VNbO4 (I-4m2), (100) face, slab thickness = 7.7 Å by DFT (PBEsol) → density of states within about 0.2 eV of the Fermi level 0.535 states/eV per atom, spin polarisation near the Fermi level 86.38 %, largest spin moment on one atom 1.340 μB
MoSi2-type Hf2Cu (I4/mmm), (001) surface, 22.0 Å film by r2SCAN meta-GGA → density of states within about 0.2 eV of the Fermi level 1.040 states/eV per atom
MnGaGe (P4/nmm), (100) face, slab thickness = 3.9 Å by DFT (PBEsol) → density of states within about 0.2 eV of the Fermi level 0.644 states/eV per atom, spin polarisation near the Fermi level -33.72 %, largest spin moment on one atom 3.275 μB
HfWC, (11-20) surface slab, around 8 angstroms thick, outermost hafnium swapped out for tantalum by DFT (PBEsol) → density of states within about 0.2 eV of the Fermi level 0.596 states/eV per atom